Q: What does RPBE on r2SCAN geometries give for V at an Ta site in a-Cu50Ta50 (averaged over the different sites) (remark: not checked against measurements; a learned potential made the glass; only 2 sites gave a value; sites were chosen for an easy hop of the host's atom)?
A: The dopant–vacancy pair binding energy, adjacent Ta vacancy, positive if attractive is -0.25 eV and the migration barrier into a neighboring Ta vacancy is 0.39 eV.

Task: estimate the RPBE on r2SCAN geometries result for Si on Ta's site in amorphous Ta50N32O18 (mean over sites) (remark: not checked against measurements; a learned potential made the glass; some hops don't start from their lowest state; some hops differ from the host atom's; only 2 sites gave a value; sites were chosen for an easy hop of the host's atom).
Answer: dopant–vacancy pair binding energy, adjacent Ta vacancy, positive if attractive 0.08 eV

Q: What does r2SCAN give for Y at an Ta site in a-Ta50N32O18 (averaged over the different sites) (remark: not checked against measurements; a learned potential made the glass; only 2 sites gave a value; sites were chosen for an easy hop of the host's atom)?
A: The dopant–vacancy pair binding energy, adjacent Ta vacancy, positive if attractive is 0.44 eV and the activation energy of the vacancy hop relative to that of Ta itself (difference in barriers minus vacancy binding) is -1.91 eV.

Q: What does PBEsol on r2SCAN geometries give for La at an Ta site in a-Ru37Ta37N26 (averaged over the different sites) (remark: not checked against measurements; a learned potential made the glass; some hops don't start from their lowest state; only 1 site gave a value; sites were chosen for an easy hop of the host's atom)?
A: The dopant–vacancy pair binding energy, adjacent Ta vacancy, positive if attractive is 0.33 eV, the migration barrier into a neighboring Ta vacancy is 0.38 eV and the activation energy of the vacancy hop relative to that of Ta itself (difference in barriers minus vacancy binding) is -1.38 eV.

Task: estimate the RPBE on r2SCAN geometries result for In at an Ta site in a-Ta50N32O18 (averaged over the different sites) (remark: not checked against measurements; a learned potential made the glass; some hops differ from the host atom's; sites were chosen for an easy hop of the host's atom).
Answer: dopant–vacancy pair binding energy, adjacent Ta vacancy, positive if attractive 0.23 eV and activation energy of the vacancy hop relative to that of Ta itself (difference in barriers minus vacancy binding) -0.93 eV

Q: What does PBEsol on r2SCAN geometries give for P at an Ta site in a-Cu50Ta50 (averaged over the different sites) (remark: not checked against measurements; a learned potential made the glass; some hops differ from the host atom's; only 1 site gave a value; sites were chosen for an easy hop of the host's atom)?
A: The dopant–vacancy pair binding energy, adjacent Ta vacancy, positive if attractive is -0.02 eV.

Q: What does RPBE on r2SCAN geometries give for Y on Ta's site in amorphous Ta75Si25 (mean over sites) (remark: not checked against measurements; a learned potential made the glass; only 1 site gave a value; sites were chosen for an easy hop of the host's atom)?
A: The dopant–vacancy pair binding energy, adjacent Ta vacancy, positive if attractive is 0.93 eV, the migration barrier into a neighboring Ta vacancy is 0.36 eV and the activation energy of the vacancy hop relative to that of Ta itself (difference in barriers minus vacancy binding) is -1.35 eV.

Task: estimate the RPBE on r2SCAN geometries result for Y at an Ta site in a-Ta2N (averaged over the different sites) (remark: not checked against measurements; a learned potential made the glass; only 1 site gave a value; sites were chosen for an easy hop of the host's atom).
Answer: dopant–vacancy pair binding energy, adjacent Ta vacancy, positive if attractive 0.89 eV